Ni3Ga (Pm-3m, no. 221)
functional: DFT (LDA)
density of states within about 0.2 eV of the Fermi level: 1.018 states/eV per atom
mean Fermi velocity: 2.259 10⁵ m/s
spin polarisation near the Fermi level: -26.71 %
largest spin moment on one atom: 0.216 μB

Hf3ZrO8 (Amm2)
functional: GLLB-SC
remark: doubtful
hole mass (harmonic mean over directions): 1.200 m_e

Hf3WO8 (Pmmm), +2% biaxial strain in the (001) plane
functional: CHGNet 0.3.0 (machine-learned potential)
volume: 11.1 Å³/atom

Au2Cu2In3Sn (Pmm2), +0.5% biaxial strain in the (001) plane
functional: DFT-PBE
density of states within about 0.2 eV of the Fermi level: 0.337 states/eV per atom
energy relative to the unstrained cell: 0.263 meV/atom
mean in-plane stress, positive in tension: 0.420 GPa

Hf5TaN6 (P2/m, no. 10)
functional: DFT (LDA)
density of states within about 0.4 eV of the Fermi level: 0.305 states/eV per atom

Pb2InTaO6 (Pmm2, no. 25)
functional: rev-vdW-DF2
volume: 14.5 Å³/atom

WMoCo6 (P-6m2), at 2.5 GPa
functional: DFT-PBEsol
volume: 11.0 Å³/atom

Nb2MoReSeS7, ultrathin sheet, isotropic in-plane strain of +1.5%
functional: DFT-r2SCAN
remark: doubtful
work function: 5.61 eV